Computed values

[Fe(NH$_2$OH)$_3$(H$_2$O)$_3$]³⁺(aq), octahedral, sextet, ligand bound by 3 O on N, protonated at amine N ×3; ligand, in any protonation state: hydroxylamine by ωB97M-V/SMD//B3LYP-D4 with no outer waters => lowest Wiberg bond order from Fe to the ligand's O on N 0.39, highest Wiberg bond order from Fe to the ligand's O on N 0.40, Wiberg bond index between iron and the aqua ligand 0.19
aqueous [Fe(NH2OH)2(H2O)4]³⁺, octahedral, sextet, ligand bound by 2 O on N, protonated at amine N ×2; ligand, in any protonation state: hydroxylamine by ωB97M-V/SMD//B3LYP-D4 with no outer waters => lowest Wiberg bond order from Fe to the ligand's O on N 0.44, highest Wiberg bond order from Fe to the ligand's O on N 0.48, lowest Fe–H2O bond order (Wiberg) 0.18, highest Wiberg bond index (WBI) between Fe and a coordinated water molecule 0.22